First-principles data

Compound	Symmetry	Case	Theory	Remark	Result
Hf2TaSi2	-	(100)-oriented film, about 14 Å thick (on the ordered crystal's own axes), with Zr for the outermost Hf	HSE06 hybrid DFT	-	electronic density of states near the Fermi level (within about 0.2 eV) 0.528 states/eV per atom
YZr3N4	Cmmm, no. 65	neutral N vacancy (next to 2 Y and 4 Zr), 32-atom cell	r2SCAN meta-GGA	-	electronic density of states near the Fermi level (within about 0.4 eV) 0.295 states/eV per atom
Ca3Pd2Sn3	P-1	neutral Ca vacancy (14-fold site), 32-atom cell, from the pure elements	SevenNet-0 (machine-learned potential)	-	defect formation enthalpy ΔHf 1.85 eV
CuHg2AlS4	I-4, no. 82	Au on the Hg site (site 2 of 2), 1 in 10	PBEsol+D3(BJ)	doubtful	total magnetization of the cell 0.003 Bohr magnetons; largest atomic spin magnetic moment 0.001 Bohr magnetons
Zr3TiN4	I4/mmm, no. 139	(100) facet, 6.7 Å film	r2SCAN+SOC	-	computed band gap Eg 0.00 eV
BaPtBiO6	P312, no. 149	neutral O vacancy, 27-atom cell, from the pure elements	optB86b-vdW	doubtful: it includes the strain energy of another functional's geometry	defect formation enthalpy ΔHf 1.39 eV
BaAs3	P21/c, no. 14	-	HSEsol	-	computed band gap Eg 1.54 eV
MoVSeTe3	C2/m	sheet, 2 layers	DFT-LDA	-	electronic density of states near the Fermi level (within about 0.2 eV) 0.713 states/eV per atom
Sc2Zn2Sn	-	(100)-oriented film, about 10 Å thick (on the ordered crystal's own axes), with Lu for the outermost Sc	r2SCAN meta-GGA	-	electronic density of states near the Fermi level (within about 0.2 eV) 0.559 states/eV per atom
LaAuAsH	P3m1, no. 156	(11-20) facet, 6.5 Å film	DFT (PBEsol)	-	slab thickness between the outermost nuclei 6.295 Å; smallest interatomic separation 1.720 Å
FeCuIr4Al8	Pmmm, no. 47	-	r2SCAN meta-GGA	-	mass density 9.042 g/cm³; mean nearest-neighbor separation 2.513 Å; cell length a 5.828 Å; b-axis length 5.873 Å; unit-cell edge length c 5.924 Å; mean nearest-neighbour (NN) distance of iron for a coordination number of 8 2.489 Å
Ru2Cl5I	Amm2, no. 38	-	r2SCAN+D3(BJ)	-	cell length a 5.671 Å; b-axis length 10.69 Å; unit-cell edge length c 6.471 Å